DFT results

Within rev-vdW-DF2, the band of the symmetric Si-O stretch of O bonded to C and Si (mixed with the symmetric Si-O stretch of O bonded to two Si; motion of the slab's own bonds; one mode per cell) at the reacting site after the step O-H* + Si(nPr)(OMe)3 → O-Si(OMe)3* + C3H8 on a-SiO<sub>2</sub> with 4.1 surface OH sites per nm² (cell area 1.5 nm²) (remark: one small patch, and a learned potential made the glass; the product may have lower forms) is found to have a mean internuclear distance r of the bonds taking part in the stretch of 1.638 Å.
The band of the antisymmetric N-H stretch of weakly hydrogen-bonded NH2 bonded to Si (2 modes per cell) at the reacting site after the step Ru(dmbd)(CO)3 → Ru(dmbd)(CO)2* + CO (dmbd = 2,3-dimethylbutadiene) on β-Si<sub>3</sub>N<sub>4</sub>(0001) surface terminated with 6.0 NH<sub>2</sub> and 6.0 NH per nm² (cell area 1.5 nm²) was studied in DFT-PBEsol (remark: the product may have lower forms), where its mean internuclear distance r of the bonds taking part in the stretch equals 1.021 Å.
Within r²SCAN+rVV10, the band of the C-H stretch of CH bonded to two C and Ru (5 modes per cell) at the reacting site after the step RuCp2 → Ru(C5H5)* + C5H5* on bare W(110) (1.1 nm² cell) (remark: the product may have lower forms) is found to have a mean internuclear distance r of the bonds taking part in the stretch of 1.081 Å and a longitudinal Cartesian force constant between the bonded atoms of 33.9 eV/Å².
The band of the antisymmetric Al-N stretch of N bonded to three Al and Hf (3 modes per cell) at the reacting site after the step N-H* + N-Hf(NH2)3* → (N)2Hf(NH2)2* + NH3 (earlier: HfCl4 binds at N-H and loses Cl as HCl, then NH3 replaces the grafted group's Cl with NH2, releasing HCl (three times)) on AlN(10-10) passivated with one NH<sub>2</sub> group on every outermost Al and one H atom on every outermost N (cell area 0.9 nm²) was studied in DFT-PBEsol (remark: the product may have lower forms), where its mean internuclear distance r of the bonds taking part in the stretch equals 1.865 Å.